{"compound": "NbSiSb", "space_group": "P4/nmm", "method": "HSE06 hybrid DFT", "second-order elastic constant C33 [GPa]": 299.8, "second-order elastic constant C44 [GPa]": 118.8, "Poisson's ratio from the Hill-averaged bulk and shear moduli": 0.194, "isotropic aggregate VP [km/s]": 6.412, "polycrystalline shear wave velocity [km/s]": 3.951, "elastic Debye temperature θD [K]": 495.5}
{"compound": "Pt2Zr2GeSi", "space_group": "R3m", "method": "DFT (PBEsol)", "hole effective mass (harmonic mean over directions) [m₀]": 0.442, "Hill-averaged shear modulus GH [GPa]": 66.43, "E_VRH [GPa]": 175.6, "second-order elastic constant C11 [GPa]": 260.0, "second-order elastic constant C12 [GPa]": 121.0}
{"compound": "InAgC4P2N2", "space_group": "Cmm2", "method": "PBEsol+D3", "calculated band gap [eV]": 3.33}
{"compound": "Al3GaAsSb3", "space_group": "Amm2", "method": "HSE06 hybrid DFT", "longest center-to-vertex distance in the Sb coordination polyhedron [Å]": 2.675}
{"compound": "L12 Rh3Nb", "method": "HSE06 hybrid DFT", "lowest optical phonon frequency at Γ (imaginary shown as negative) [cm-1]": 147.6}
{"compound": "VZrSe3Te", "space_group": "P3m1", "method": "rVV10", "lowest optical phonon frequency at Γ (imaginary shown as negative) [cm-1]": 26.04}
{"compound": "SrLi2Se2", "space_group": "P-3m1", "method": "DFT (PBEsol)", "mean atomic volume [A^3/atom]": 22.5}
{"compound": "AlCa3O", "space_group": "Pm-3m", "method": "TM", "formation enthalpy [eV per atom]": -1.30}
{"compound": "YZrIr2Al", "space_group": "I-4m2", "method": "DFT (PBEsol)", "lowest optical phonon frequency at Γ (imaginary shown as negative) [cm-1]": 88.05}
{"compound": "SnCu2Ca", "space_group": "R-3m", "system": "in the unit cell of CaPd2Sn", "method": "DFT (PBEsol)", "remark": "doubtful", "avg. Fermi velocity vF [10⁵ m/s]": 7.574}
{"compound": "Zn2PtBaSi", "space_group": "I4mm", "method": "DFT (PBEsol)", "formation enthalpy [eV per atom]": -0.50}
{"compound": "MgBaRb2Sb2", "space_group": "P-4m2", "method": "PET-OMAD-S (machine-learned potential)", "formation enthalpy [eV per atom]": -0.58}
{"compound": "BiSbTe3", "space_group": "Cm", "method": "r2SCAN+D3(BJ)", "mean atomic volume [A^3/atom]": 34.3}
{"compound": "V6GeAs", "space_group": "Pm-3", "method": "DFT-LDA", "D(E) averaged from about 0.2 eV below to about 0.2 eV above EF [states/eV per atom]": 1.179}
{"compound": "ZrTaO4F", "space_group": "P2221", "method": "DFT (PBEsol)", "elastic Debye temperature θD [K]": 466.9}
{"compound": "ZnK2Cs2P2", "space_group": "R-3m", "system": "(11-20) plane strained biaxially by -0.75%", "method": "WC", "E(ε) − E(0) [meV atom⁻¹]": 0.471, "average in-plane normal stress (+ tensile, − compressive) [GPa]": -0.273}